DFT results

With MACE-MPA-0 (machine-learned potential), we obtain for hexagonal V4C2SnPb (P-6m2, No. 187) a Hill shear modulus of 50.80 GPa, a Hill-averaged Young's modulus of 133.9 GPa, a second-order elastic constant C11 of 245.5 GPa, a second-order elastic constant C12 of 97.33 GPa, a second-order elastic constant C13 of 63.55 GPa and a second-order elastic constant C33 of 184.7 GPa. With v2-sregTM, we obtain for tetragonal Co2N (dicobalt nitride) (P42/mnm, No. 136) an electronic density of states near the Fermi level (within about 0.2 eV) of 0.868 states/eV per atom. With PBEsol, we obtain for orthorhombic GaZnPdIr2FeTi2 (I212121, No. 24) (+2.4% [100] uniaxial strain) an average volume per atom of 13.6 A^3/atom. Calculations on orthorhombic KRbC2O2 (Cmcm, No. 63) with HSE06 yield a unit cell dimension a of 5.764 angstrom, a cell length b of 12.96 angstrom, a c-axis lattice parameter of 5.754 angstrom, a ρ_calc of 2.790 g/cm3, an average distance from each atom to its closest neighbor of 1.750 angstrom and a shortest O–X distance (X in the first shell) of 1.297 angstrom. Calculations on orthorhombic Sn2HfSiO8 (Pmmn, No. 59) with r2SCAN yield a median optical excitation energy of 10.17 eV. Calculations on Mo2IrO6 (P-3m1) with HSE06 (remark: not the ground state) yield a net magnetic moment μ of 0.43 μB per atom. Calculations on Hg2BeTe3 (I4/mmm) with OFR2 yield an electronic density of states near the Fermi level (within about 0.2 eV) of 0.499 states/eV per atom. Calculations on orthorhombic AuSrGe2 (Cmcm, No. 63) (+2% (001) biaxial strain) with LDA (VWN) yield an electronic density of states near the Fermi level (within about 0.2 eV) of 0.364 states/eV per atom. With r2SCAN, we obtain for tetragonal Gd3S2F4 (I4/mmm, No. 139) an average volume per atom of 16.5 A^3/atom. Calculations on monoclinic Zn4Sr3Si2 (C2/m, No. 12) (P = 3 GPa) with WC yield an average volume per atom of 22.0 A^3/atom. Calculations on orthorhombic AgNi3Fe (Cmcm, No. 63) with HSE06 yield a net magnetic moment μ of 1.12 μB per atom. With r2SCAN+D3(BJ), we obtain for monoclinic Re3W2S6Se4 (Cm, No. 8) (P = 4 GPa) a unit cell dimension a of 15.22 angstrom, a cell length b of 3.137 angstrom, a c-axis lattice parameter of 11.12 angstrom, a ρ_calc of 8.998 g/cm3, an average distance from each atom to its closest neighbor of 2.402 angstrom and a shortest Se–X distance (X in the first shell) of 2.447 angstrom. With PBEsol, we obtain for orthorhombic AgC2N3 (silver dicyanamide) (Pnma, No. 62) (+3% (001) biaxial strain, out-of-plane dimension fixed) (remark: doubtful) an electron band mass of 0.64 m_0. Calculations on CaMg2Pt (Cmcm) with HSE12s yield an electronic density of states near the Fermi level (within about 0.2 eV) of 0.434 states/eV per atom. With GFN1-xTB (tight binding), we obtain for Si (C2/m) (+3.6% biaxial strain in the (010) plane, other dimensions held) (remark: without LO-TO splitting) an ω_max(Γ) of 401 cm^-1. Experimentally, unstrained Si (diamond, Fd-3m) has a highest zone-centre phonon of 521 cm⁻¹ (Raman scattering). Calculations on Ga2BPAs2 (Imm2) (+3% biaxial strain in the (001) plane, other dimensions held) with LDA yield a direction-averaged hole mass mh (harmonic mean) of 0.148 m_0, a strain energy Es of 20.41 meV atom⁻¹ and an average in-plane normal stress (+ tensile, − compressive) of 5.587 GPa. With PET-OMat-S (machine-learned potential), we obtain for tetragonal Pd3CuSr2P4 (P-4m2, No. 115) a second-order elastic constant C44 of 46.90 GPa, a Poisson's ratio (Voigt–Reuss–Hill average) of 0.323, a longitudinal wave velocity of the polycrystalline aggregate of 4.783 km/s, an aggregate shear-wave velocity VS of 2.446 km/s and a θD from elastic constants of 310.3 K. Calculations on cubic W3Ta5 (Im-3m, No. 229) with HSE06 (remark: without LO-TO splitting) yield an ω_max(Γ) of 196 cm^-1. With LDA, we obtain for hexagonal PdCaAs (P-6m2, No. 187) an average volume per atom of 19.7 A^3/atom. With WC, we obtain for InAl5P2As4 (Cm) (on the lattice of InAl5P2Sb4) a calculated band gap Eg of 0.47 eV. With MACE-MPA-0 (machine-learned potential), we obtain for cubic HfZrSr2O6 (Fm-3m, No. 225) a ΔEf of -3.44 eV/atom. Calculations on rhombohedral Al2Ga5P4Sb3 (R3m, No. 160) (-1.2% (10-10) biaxial strain) with PET-OMAD-S (machine-learned potential) yield a strain energy Es of 2.642 meV atom⁻¹ and an average in-plane normal stress (+ tensile, − compressive) of -1.480 GPa. With rMGGAC, we obtain for trigonal Zr3HfSb2P2 (P3m1, No. 156) (-1.5% (10-10) biaxial strain) an electronic density of states near the Fermi level (within about 0.2 eV) of 0.231 states/eV per atom. With PBEsol, we obtain for CsRbAgBi (P21/m) a calculated min. direct gap of 0.867 eV.